First-principles data

Formula	Space group	System	Method	Remark	Result
ThAgPO	No. 129	electron carriers	r2SCAN + spin-orbit coupling	The undoped crystal's own electrons and holes change the coefficient by 10 μV/K or more up to 10¹⁸ per cm³ at 300 K, up to 10¹⁹ at 600 K and up to 10¹⁹ at 900 K, and the second set's often at heavier doping and lower temperature too. Those values hang on the gap, and on giving electrons and holes the same relaxation time. r2SCAN usually makes a gap too narrow. HSE06 gives these bands a gap of 0.30 eV	S at carrier concentration 1e+18 cm⁻³ and T = 900 K -15 μV K⁻¹; S at carrier concentration 1e+19 cm⁻³ and T = 900 K -81 μV K⁻¹; S at carrier concentration 1e+20 cm⁻³ and T = 900 K -114 μV K⁻¹
RhPd₄Zn₅	No. 123	-	r2SCAN	-	TCR at 300 K 0.35 % per K; volume resistivity at 77 K 1.2 uOhm cm; electrical resistivity ρ at 300 K of a 8 nm wire oriented along the most favourable of the three axes 21 uOhm cm; current-weighted MFP at 300 K 26 nm; Drude relaxation time at 300 K 23 fs; electronic thermal conductivity from the Wiedemann–Franz law at 300 K 110 W/m·K
BaAl2Se4	Cccm	electrons	HSE06 + spin-orbit coupling	-	S at carrier concentration 1e+18 cm⁻³ and T = 900 K -602 μV K⁻¹; S at carrier concentration 1e+19 cm⁻³ and T = 900 K -406 μV K⁻¹; S at carrier concentration 1e+20 cm⁻³ and T = 900 K -227 μV K⁻¹; S at carrier concentration 1e+21 cm⁻³ and T = 900 K -94 μV K⁻¹
pseudowollastonite-type BaGeO₃	No. 15	300 K	r2SCAN	-	median mean free path of heat-carrying phonons 39 nm; median speed of heat-carrying phonons 2.3 km/s; median relaxation time τ of the heat carriers 12 ps
W₂NiB₂	No. 71	-	PBEsol + spin-orbit coupling	-	plasma frequency 2.4 eV; ⟨v_F²⟩^(1/2) 0.29 ×10⁶ m/s; ω_log 26 meV; coupling-weighted RMS phonon energy 37 meV; Eliashberg function moment 2∫ω α²F(ω) dω 310 meV²; energy below which phonons contribute 50% of the EPC constant λ 21 meV
Th2S3-type Ti₂O₃	-	-	r2SCAN+U	-	Ti RMS displacement per axis at 298 K 0.055 Å; O RMS displacement per axis at 298 K 0.062 Å
α-Na2S2	P-62m	electrons	HSE06 + spin-orbit coupling	-	S at carrier concentration 1e+18 cm⁻³ and T = 900 K -696 μV K⁻¹; S at carrier concentration 1e+19 cm⁻³ and T = 900 K -498 μV K⁻¹; S at carrier concentration 1e+20 cm⁻³ and T = 900 K -307 μV K⁻¹; S at carrier concentration 1e+21 cm⁻³ and T = 900 K -144 μV K⁻¹
Ba₃CaGe₂O₆	No. 164	-	r2SCAN	-	heat of formation -2.6 eV per atom